DFT results

| Compound | Space group | System | Method | Result | expt. |
|---|---|---|---|---|---|
| LaYCu2Sb4 | P4mm | - | MACE-MPA-0 (machine-learned potential) | minimum optical phonon frequency ω_min at the Γ point (imaginary modes negative) 16.93 1/cm | - |
| L10 PtZn | P4/mmm | biaxial ε∥ = +0.5%, (001) plane | SevenNet-l3i5 (machine-learned potential) | strain energy 0.434 meV atom⁻¹; mean in-plane stress (negative in compression) 0.937 GPa | - |
| Ba3Pb2O7 | I4/mmm | - | GGA-PBEsol | ΔHf -1.95 eV atom⁻¹ | - |
| ZrSiGe2 | R3m | - | LDA | ΔHf 0.28 eV atom⁻¹ | - |
| In3Ga2AlN6 | Cm | uniaxial strain ∥ [001]: +1% | GFN1-xTB (tight binding) | strain energy 0.392 meV atom⁻¹; uniaxial stress σ (positive in tension) 0.864 GPa | - |
| Pb2TiTaO6 | P4/mmm | uniaxial strain ∥ [100]: +1% | GGA-PBEsol | c-axis lattice parameter 7.966 Å; mass density 9.610 g/cm^3; avg. NN distance rNN 2.134 Å; minimum distance from Pb to its nearest neighbors 2.687 Å; longest Pb bond length in the first coordination shell 2.966 Å; average Poisson strain -0.246 % | - |
| YNbPtZn | Pm | +1% biaxial strain in the (001) plane | GGA-PBE | density of electronic states g(E) within roughly 0.2 eV on either side of the Fermi level 0.873 states/eV per atom; Fermi velocity averaged over the Fermi surface 2.634 10⁵ m/s; strain energy 1.340 meV atom⁻¹; mean in-plane stress (negative in compression) 1.144 GPa | - |
| B2 nickel monoaluminide | - | biaxial ε∥ = +0.75%, (111) plane | LDA | calculated band-gap energy 0.00 eV | unstrained NiAl (CsCl structure, Pm-3m): band gap 0 eV (metallic, no gap) |
| LuAl3 | P63/mmc | - | r²SCAN | density of electronic states g(E) within roughly 0.2 eV on either side of the Fermi level 0.323 states/eV per atom | - |
| ZrLi | Pm-3m | lattice fixed to that of ZrRu | MACE-MPA-0 (machine-learned potential) | isotropic aggregate VP 4.735 km s⁻¹; vt (polycrystal) 2.536 km s⁻¹; elastic Debye temperature θD 324.1 K | - |
| SrMn3Ni4O12 | Im-3 | - | PBE+U | magnetic moment per atom 0.75 μB per atom | - |
| YScAl2O6 | P21/c | at 7.5 GPa | GGA-PBEsol | calculated band-gap energy 3.47 eV | - |
| Bi2TaNbO8 | Pm | +3% uniaxial strain along [100], other dimensions held | GGA-PBEsol | avg. NN distance rNN 2.038 Å; minimum distance from Ta to its nearest neighbors 1.904 Å; longest Ta bond length in the first coordination shell 2.106 Å | - |
| InB3N4 | P3m1 | - | PET-MAD-S 1.6 (machine-learned potential) | G_VRH 140.7 GPa; Young's modulus (Voigt–Reuss–Hill average) 355.2 GPa; elastic stiffness constant C11 401.4 GPa; elastic stiffness constant C12 84.26 GPa; elastic stiffness constant C13 192.0 GPa; elastic stiffness constant C33 615.2 GPa | - |
| arsenic trioxide | Pccn | - | GGA-PBE | calculated min. direct gap 2.959 eV | As2O3 (monoclinic, P21/c): band gap 4.0 eV |
| ordered Si0.5Ge0.3Sn0.2 | R3m | under 1 GPa pressure | GFN1-xTB (tight binding) | volume 24.0 A^3/atom | - |